Simulation summary

* PtNiSi2 (Pmn21), (100) surface, 5.2 Å film: DFT-LDA surface energy per unit area 1.94 J m-2
* MoNb (Cmmm, #65), Nb_Mo×, 32-atom supercell, Mo-rich conditions: DFT (PBE) formation energy E_f 0.24 eV
* BiSbSe2Te (R3m, #160), 2D slab, layer count 2: PBE+D3(BJ) cleavage energy 0.43 J m-2
* ordered K0.5Rb0.5YCdAs2 (Cm, #8): DFT (PBE) (remark: doubtful: it includes the strain energy of another functional's geometry) formation energy from the elements -0.70 eV/atom
* NaPd3 (I4/mmm), (100) surface, 7.9 Å film: PET-OMat-S (machine-learned potential) surface energy per unit area 0.84 J m-2
* AlIn2PAs2 (Cm, #8), V_P×, 30-atom cell, chemical potentials of the pure elements: PBEsol+D3 (remark: doubtful: it includes the strain energy of another functional's geometry) formation energy E_f 3.11 eV
* (110) AlInPt surface (F-43m, #216), 8.8 Å thick: PET-MAD-S 1.6 (machine-learned potential) surface energy per unit area 1.10 J m-2
* (010) ordered PdSi0.5Ge0.5 surface (Pmc21, #26), 6.2 Å thick: BLYP (remark: doubtful: it includes the strain energy of another functional's geometry) surface energy per unit area 0.90 J m-2
* CuSrSb (P63/mmc, #194), Cu_i×, 24 atoms/cell: DFT (PBEsol) maximum displacement of a host atom from its unrelaxed position 0.603 Å
* (100) titanium monosilicide surface (Cmmm, #65), 5.4 Å thick: DFT (PBEsol) surface energy per unit area 1.81 J m-2
* TiSiN2O (Cc, #9): HSEsol calculated energy gap 3.73 eV
* (11-20) ordered Ga0.6Al0.4P surface (R3m, #160), 7.8 Å thick: r2SCAN+D3(BJ) electron affinity 4.18 eV